formula  symmetry  system  theory  remark  result
amorphous In-Ga oxide (In:Ga = 1:5)  -  O atom (bonded to 3 Ga; 3.16 Å from the defect) at an O vacancy (charge 0; the missing O was bonded to 1 In and 3 Ga; nearest metals Ga at 1.3 Å, In at 2.2 Å, Ga at 2.4 Å, Ga at 3.0 Å and In at 3.5 Å)  r2SCAN  such values missed their lab check; a learned potential made the glass  electric quadrupole coupling constant C_Q of the O-17 nucleus 6.67 MHz; EFG tensor asymmetry 0.53
oxygen vacancy near the a-Al$_2$O$_3$/a-InGaZn$_4$O$_7$ interface  -  within non-crystalline Al$_2$O$_3$, 5.2 Å from interface no. 1  TASK  one site in one model; one charge is only metastable; a nearby site is lower; a lower state of another sort isn't counted; includes a wider rearrangement of the stack; a lower structure may be missing; the same calculation in HSE06 missed its lab check  +2/0 trap level above the valence band edge of amorphous InGaZn$_4$O$_7$ 3.15 eV
polar orthorhombic (Pca21) ZrO$_2$ with Sc on 6.25% of the cation sites and compensating vacancies on 1.56% of the O sites  -  ε = +2% (biaxial), (111) film, Zr$_{30}$Sc$_2$O$_{63}$ SQS supercell, uniform P reversal, spacer and polar layers trading places  HSE06 on r2SCAN+rVV10 geometries  -  calculated bandgap energy (at the transition state) 5.32 eV
Si$_2$N$_2$O  Cmc2$_1$, No. 36  vacant O site adjacent to substitutional B on the Si site, defect charge 0, electron spin 1/2, point symmetry ~C1  PBEsol on HSE06 geometries  -  net spin magnetization summed over all B sites 0.03 electrons; net spin magnetization summed over all N sites 0.28 electrons; net spin magnetization summed over all O sites 0.03 electrons; net spin magnetization summed over all Si sites 0.66 electrons